| formula | symmetry | system | functional | remark | result | measured |
|---|---|---|---|---|---|---|
| orthorhombic intermetallic PtAgCuAl | Pmmm | +0.8% biaxial strain in the (001) plane | PBEsol | - | density of states within about 0.2 eV of the Fermi level 0.380 states/eV per atom; mean Fermi velocity 6.908 10⁵ m/s; energy relative to the unstrained cell 1.217 meV/atom; mean in-plane stress, positive in tension 1.732 GPa | - |
| tetragonal Pt2TeSe | P4/mmm | - | PBEsol | - | density of states within about 0.2 eV of the Fermi level 0.529 states/eV per atom; mean Fermi velocity 10.60 10⁵ m/s | - |
| orthorhombic zinc gallium fluoride (ZnGaF5) | Immm | +3% uniaxial strain along [100] | r2SCAN | - | volume 12.7 Å³ per atom | - |
| PbHg3S4 | P-43m | - | HSE06 | - | density 6.902 g/cm³; mean distance to the nearest neighbour 2.611 Å; lattice constant a 6.087 Å; mean distance from the Pb site to its 4 nearest neighbours 2.811 Å | - |
| hexagonal intermetallic Mg3Y3PtCu2 | P-62m | at 2 GPa | PBEsol | - | density of states within about 0.2 eV of the Fermi level 0.987 states/eV per atom | - |
| trigonal Hf3ZrN2Te2 | P3m1 | - | MS-B86bl | - | energy of formation -1.03 eV per atom | - |
| HgO | P3221 | +1.5% biaxial strain in the (10-10) plane, other dimensions held | DSH | - | theoretical smallest direct gap 3.542 eV | - |
| rhombohedral barium manganese aluminum oxide (Ba2MnAl2O6) | R-3m | - | PBEsol | - | net moment 0.45 μB per atom | - |
| Y3Rh2Pt | P4/mmm | on the lattice of Sc3Rh2Pt | r2SCAN+SOC | doubtful | density of states within about 0.2 eV of the Fermi level 0.377 states/eV per atom | - |
| monoclinic Ga2Al4P5As | Cm | +1% biaxial strain in the (001) plane | PET-OMAD-S+D3(BJ) (machine-learned potential) | - | energy relative to the unstrained cell 1.688 meV/atom; mean in-plane stress, positive in tension 1.346 GPa | - |
| CrPt2In | P4/mmm | - | HSE06 | - | energy of formation -0.58 eV per atom | - |
| monoclinic lead zirconium hafnium oxide (Pb3ZrHf2O9) | Cm | - | LDA | doubtful: it includes the strain energy of another functional's geometry | energy of formation -2.82 eV per atom | - |
| In4GaAs4Bi | R3m | - | PET-OMAD-S (machine-learned potential) | - | volume 28.9 Å³ per atom | - |
| rhombohedral RuCoGe2Si2 | R-3m | - | r2SCAN | - | density of states within about 0.2 eV of the Fermi level 0.303 states/eV per atom | - |
| rhombohedral intermetallic Mg4Au3Al | R-3m | - | MS-PBEl | - | density of states within about 0.2 eV of the Fermi level 0.271 states/eV per atom | - |
| L12 Mn3Ge | Pm-3m | +1.6% biaxial strain in the (111) plane | WC | - | net moment 1.79 μB per atom | unstrained Mn3Ge (D0_22, I4/mmm): saturation moment per atom = 0.23 μB (298 K, composition Mn3.4Ge) |